* O vacancy near the interface of SiO<sub>2</sub> on both polar faces of 4H-SiC, 2.6 Å into the amorphous SiO2 from interface 2, the C face, (000-1), of 4H-SiC against SiO2, total charge 0, reaction: Si-Si + H2O → Si-OH + H-Si: HISS (remark: one path at one site in one model; an end point may not be fully relaxed; not checked against measurements) final-state energy relative to the isolated neutral site and gas-phase H<sub>2</sub>O -2.43 eV